Calculations on CdGa4ON4 (No. 36) with r²SCAN yield a volume of 12 Å3/atom.
Calculations on Bi3InTe4 (No. 6) with r²SCAN+rVV10 yield a ΔHf of -0.3 eV/atom.
Calculations on CsCoMn2O6 (No. 12) with r²SCAN+U (remark: the magnetic order is undecided) yield a net magnetization of 0.6 Bohr magnetons per atom.
Calculations on Dy6WO12 (P21/c) with r²SCAN (remark: 4f moments left out) yield a net magnetization of 0.0 Bohr magnetons per atom.
With r²SCAN+rVV10, we obtain for a RbAgH3(112) slab (No. 139) a specific surface energy of 0.3 J/m^2.
With r²SCAN, we obtain for TiO2 (P2/m) a shear modulus of 41 GPa and an E-modulus of 108 GPa. Experimentally, TiO2 (rutile, P42/mnm) has a shear modulus of 112.4 GPa (298 K, isotropic average) and a Young's modulus of 277 GPa.
Calculations on Li3Ba2AgTe4 (No. 26) with r²SCAN with the gap of HSE06, with independent particles yield a k_film(532 nm) of 0.00 and a film refractive index at 532 nm of 2.77.
Calculations on a RhSn(10-10) slab (No. 189) with r²SCAN yield an E_vac − EF of 4.3 eV.
With r²SCAN+rVV10, we obtain for Cs8AuTl6In5 (No. 176) a B0 of 13 GPa.
Calculations on MgMo2O7 (P21) with r²SCAN yield a net magnetization of 0.0 Bohr magnetons per atom.
With TASK, we obtain for AlAsO4 (P2/c) a computed Eg,dir^TASK − Eg,fund^TASK of 0.00 eV.
With r²SCAN, we obtain for RbCu2PSe4 (P3121) a B0 of 42 GPa.